Computed values

With DFT-r2SCAN, we obtain for CsHf2N3 (#36) a shear modulus μ of 47 GPa and a Young's modulus of 126 GPa. Calculations on MgZrF6 (#225) with DFT-r2SCAN yield a calculated band gap of 7.60 eV. With DFT-PBEsol, we obtain for the (11-20) surface of CuBe3AlO5 (R3m) a specific surface energy of 1.46 J/m². Calculations on Ga2Ti5O3 (#156) with a learned potential, on a structure that the potential relaxed and DFT didn't yield a volume of the MLFF-optimized structure without DFT optimization of 13.12 Å³/atom, a MLIP formation energy (MLIP-relaxed structure, no DFT relaxation) of -1.626 eV atom⁻¹ and a ML-potential decomposition energy (negative if stable, structure relaxed by the potential and not by DFT) of 248 meV/atom.